Computed values

slab model of the monoclinic Hf0.5Zr0.5O2 (-111) surface (P21/c, free-standing, 3 cation layers), Hf/Zr in alternate layers, double-sided adsorption, 4 H2O per side, cell area 44 Å² / r2SCAN+rVV10 (remark: not checked against measurements) / σ_surf along the 6.73 Å cell vector (tension-positive convention) 1.20 N/m / surface stress f⊥ (perpendicular to the 6.73 Å cell edge, positive for tension) 1.69 N/m / shear surface stress along the 6.73 Å cell edge (absolute value) 0.11 N/m